First-principles data

Mo(110), with half a layer of O in threefold hollows (2×1), one impact of a neutral 50 eV Ar atom, incident along the normal, aimed at a point 0.1 Å from the middle of the widest gap between the top atoms, on a line that passes 1.57 Å from Mo 0.1 Å below the top and 1.60 Å from Mo 0.1 Å below the top, slab at 0 K, depths below the host's highest atom, negative above it
functional: r2SCAN molecular dynamics
remark: one trajectory, not a mean
kinetic energy (KE) of the bombarding particle after 132 fs: 7.28 eV